Formula	Space group	System	Theory	Calculated band gap E_g [eV]
Cs2MgI4	I4/mmm	-	r²SCAN	3.20
Ag7Au3(1 0 0) slab	C2/m	7.9 Å film	GGA-PBEsol	0.00
La2SSe2	Cmcm	-	HSE	1.36
B19 TiAu	Pmma	(100) surface, 4.6 Å film	HSE12s	0.00
SnCdAsSb	Cc	-	SG4	0.00
SrTeO4	P2/c	-	HISS+SOC	4.87
hexagonal YH3O3	P63/m	-	N12-SX	5.67
NiSrGe3(1 0 0) slab	I4mm	6.5 Å film	GGA-PBEsol	0.00
Cu2AsSe2S(0 1 0) slab	Cmc21	3.7 Å film	HSE12	0.00
Zr2SbP	P63/mmc	(11-20) surface, 7.6 Å film	HSE	0.00
TaRb3Se2Po2(1 1 0) slab	Fmm2	17.0 Å film	SCAN+rVV10	1.77
PbAu2Y2(1 0 0) slab	P42/mnm	11.9 Å film	HSE	0.00
LuYF6	Fm-3m	-	GGA-PBEsol	6.41
AgTi3S6(11-20) slab	R-3	8.8 Å film	HSE	0.00
SnGe3Se2Te2	Cm	-	HSE	0.52
Cu3Au-type SnPd3(3 1 1) slab	-	7.2 Å film	HSE	0.00
Ni2PtCo3Fe4	P4mm	-	r²SCAN	0.00
GaIn3N2As2	Cm	-	HISS	0.00
MoCuO4	Cmcm	-	HSE	3.50
InAuZrTe3	P21/m	(010) surface, 4.1 Å film	HSE	1.74
Sn2Ag4Se5(10-11) slab	R-3m	7.2 Å film	HSE	0.00
GaInYLa(1 1 0) slab	P4mm	5.2 Å film	optPBE-vdW	0.00
Al2GaAg3	Pmmn	-	HSE	0.00
Ga4Se4TeS	Pmm2	-	evGW0@PBEsol	2.96